DFT results

tetragonal TiPd2 in #139, cadmium substitutional on titanium (Cd_Ti), sublattice concentration 1/9
functional: r2SCAN
electronic DOS in a window of about ±0.4 eV centered on the Fermi energy: 0.590 states/eV per atom

RaMn2O3 in C2/m, neutral Mn vacancy, 36-atom cell
functional: PBEsol
total spin moment ms of the cell: 3 μB
maximum local spin moment: 3.845 μB

orthorhombic TaNb5Se24I2 in #66
functional: r2SCAN
electron effective mass: 0.51 m0

tetragonal MgGa2 in #139
functional: HSE12
electronic DOS in a window of about ±0.4 eV centered on the Fermi energy: 0.335 states/eV per atom

rhombohedral RbAu3Si in #160
functional: r2SCAN
remark: without LO-TO splitting
maximum zone-center phonon frequency (no LO-TO splitting): 302 cm-1

Ga4AlAsSb4 in Imm2, neutral Ga vacancy (site 1 of 4), 30-atom cell, from the pure elements
functional: MACE-MPA-0 (machine-learned potential)
defect formation enthalpy ΔHf: 1.83 eV

tetragonal MgY2Se3 in #139, (100) slab, 7.9 Å thick film
functional: mBEEF
remark: doubtful: it includes the strain energy of another functional's geometry
E_surf: 0.81 J m-2

hexagonal ZrTa2NbN4 in #187
functional: HISS
calculated band gap: 0.00 eV

hexagonal ZrTa2AlC2 in #194, neutral aluminum monovacancy (V_Al), 48 atoms/cell
functional: HSE12s
remark: doubtful: the average over energy may be far from the value at the Fermi level itself, and can even change the other way
electronic DOS in a window of about ±0.4 eV centered on the Fermi energy: 0.281 states/eV per atom

tetragonal MgHfZrPd in #99
functional: r2SCAN
electronic DOS in a window of about ±0.4 eV centered on the Fermi energy: 0.545 states/eV per atom

triclinic Ir4Pt4Cu3Ni3 in #1
functional: HISS
calculated band gap: 0.00 eV

rhombohedral Sc4C2F in #166, (11-20) slab, 8.2 Å thick film
functional: HSE06
electronic DOS in a window of about ±0.2 eV centered on the Fermi energy: 0.470 states/eV per atom

hexagonal YVN2 in #194, (11-20) slab, 4.6 Å thick film
functional: r2SCAN
average nearest-neighbor distance ⟨dNN⟩: 1.936 Å
z_max − z_min of the slab's atomic positions: 3.553 Å
shortest interatomic distance: 1.768 Å

monoclinic ScIrO4 in #14, (001) slab, 10.6 Å thick film
functional: r2SCAN
workfunction: 5.67 eV

tetragonal RuNbO4 in #109
functional: SevenNet-l3i5 (machine-learned potential)
formation energy from the elements: -1.79 eV/atom

hexagonal RaPdO3 in #186, copper substitutional on palladium (Cu_Pd), sublattice concentration 1/6
functional: r2SCAN
total spin moment ms of the cell: 1 μB
maximum local spin moment: 0.582 μB